Computed values

We ran ωB97M-V/C-PCM//B3LYP-D4 on F⁻-assisted hydrolysis of the Si–O bond in Si(OSiH3)3-OH (SiO2 cluster model) in aqueous solution (3 additional explicit H₂O, etchant at 1 mol L⁻¹, associative reaction path) (remark: this method missed its lab check) and found that its Gibbs energy of the reactant complex relative to the separated reactants (25 °C) is 17.3 kJ/mol, its Gibbs energy of the first transition state relative to the separated reactants (Si-O forms and 2 H transfers, 25 °C) is 68.0 kJ/mol, its Gibbs energy of the first intermediate relative to the separated reactants (adduct, 25 °C) is 49.4 kJ/mol, its Gibbs energy of the second transition state relative to the separated reactants (2 H transfers, 25 °C) is 63.0 kJ/mol, its Gibbs energy of the second intermediate relative to the separated reactants (adduct, 25 °C) is 51.8 kJ/mol and its Gibbs energy of the third transition state relative to the separated reactants (Si-O breaks, 25 °C) is 53.2 kJ/mol.
We ran DFT-r2SCAN on P diffusing interstitially in AlMo3 (Pm-3n, No. 223) (at the energy maximum along the 3D migration pathway, 6 Mo and 1 Al around P, host Mo pushed off regular sites) (remark: rough, from a coarse k-mesh) and found that its relaxation volume is 19.7 Å³.
We ran RPBE//rev-vdW-DF2 on the reaction Pt(Cp)* + O* → Pt* + cyclo[CH(O)CHCHCHCH]* on Pt(111) (remark: this method puts whole depositions too far uphill) and found that its reaction energy (each species adsorbed separately) is 0.87 eV.
When C on Al's site next to C on Al's site in α-Al2O3 (R-3c) (charge -2, Ci symmetry, local vibrational mode: the highest of 5, shared by the defect's C and C) is calculated with RPBE at r²SCAN's lattice (remark: its lab check passed, but had no case like this), the harmonic wavenumber is 1898 cm-1.
We ran DFT-r2SCAN on an O atom (bonded to 1 In and 2 Ga; 2.93 Å from the defect) at interstitial H (charge -1; as a hydroxyl; nearest metals In at 2.4 Å, In at 2.5 Å, In at 2.5 Å, In at 2.6 Å and Ga at 3.0 Å) in amorphous In-Ga oxide (In:Ga = 2:1) (remark: such values missed their lab check; a learned potential made the glass; metals trap two of the electrons, and in HSE06 such forms are almost never as stable as charge +1; includes a lasting rearrangement of the glass; the sign means little, as η is near 1) and found that its quadrupole coupling C_Q of ¹⁷O is 3.75 MHz and its field-gradient asymmetry η is 1.
We ran rev-vdW-DF2 on MoF5 adsorbed on Si-terminated Mo3Si(110) precovered with 14.8 H per nm² (slab cell with a surface area of 1.35 nm²) (remark: this method missed its lab check on clean surfaces; the layer rearranges into a higher form than its reference, and a lower one may exist; it may split as it lands; an adsorbed state may be short-lived) and found that its change in adsorption energy from the clean surface (positive if weaker) is 0.25 eV.
When O_i in a-In-Ga-Zn-O (In:Ga:Zn = 2:1:3) (at a site where it rests at charge 0 as a peroxide ion, with O bonded to Zn at 1.95 Å, Zn at 2.13 Å, In at 2.24 Å, and O bonded to Zn at 2.02 Å, Ga at 2.16 Å, Zn at 2.47 Å, Fermi level at the conduction band minimum, against ½O2) is calculated with DFT-HSE06 (remark: a learned potential made the glass; not checked against measurements, and a related check on crystals missed; one site in one model), the formation energy (charge -2) is -0.82 eV.
We ran DD-r²SCAN on the (In_Si–C_i) defect complex in Si (silicon) (net magnetization 1 μB (q = 0), 0 μB (q = -1)) and found that its mass-weighted displacement ΔQ between the charge states (0/-1) is 0.95 amu^½ Å and its largest displacement of an atom between the charge states (0/-1) is 0.08 Å.
When the dissociation of adsorbed NH3 into adsorbed NH2 and H on I-precovered Mo(321) (6.3 I atoms per nm²) (slab cell with a surface area of 1.11 nm²) is calculated with r²SCAN+rVV10//rev-vdW-DF2 (remark: the same calculation in rev-vdW-DF2 missed its lab check on clean surfaces' barriers; the barrier may be too high, as the path starts above the reactants' lowest state; the layer rearranges into a higher form than its reference, and a lower one may exist; any barrier to entering the layer is left out), the energy of the transition state relative to the gas-phase reactant is -0.04 eV.
We ran rev-vdW-DF2 on an interstitial N atom in the subsurface layers of the Co/Si-terminated CoSi(100) slab (N coverage 10.3 atoms/nm² (8 per cell), most weakly bound atom at its most stable site 2.15–4.3 Å below the surface, the rest staying adsorbed) (remark: this method missed its lab check on pure metals; a whole plane shifted sideways, so it may depend on the slab's size; metastable, as a structure with a displaced host atom lies over 1 eV lower; reference state: metastable, as a structure with another adatom moved lies over 1 eV lower) and found that its energy relative to N on the surface is 1.79 eV.
We ran LAK on r²SCAN geometries on an O atom (neighbours Zn at 2.03 Å (which has 5 O), In at 2.09 Å (4 O), Zn at 2.20 Å (5 O), In at 2.21 Å (6 O); 3.37 Å from the defect) at an O vacancy holding one H (charge 0; as H on metal; the missing O was bonded to 1 In, 1 Ga and 2 Zn; nearest metals Ga at 1.8 Å, Zn at 1.9 Å, Zn at 2.2 Å, In at 2.4 Å and Zn at 3.4 Å) in a-InGaZnO4 (cooling rate 270 K/ps) (remark: a learned potential made the glass; it may ionize in a larger cell; this form is never the stable one in HSE06) and found that its net s spin on the atom (in its PAW sphere) is 0.004 electrons and its net p spin on the atom (in its PAW sphere) is 0.048 electrons.
We ran r²SCAN ΔSCF on r²SCAN+rVV10 geometries on a Cl atom (bonded to Si; 1.9 Å above the adsorbate-free surface's top heavy atom) of intact adsorbed SiCl4 on bare monoclinic ZrO2(-111) (coverage 0.75 per nm²) (remark: its lab check passed, but had no case like this; at best metastable, as a reacted form is lower) and found that its core-level Cl 2p3/2 binding energy (from the vacuum level of the adsorbate-free surface, calibrated to one measured line) is 204.08 eV.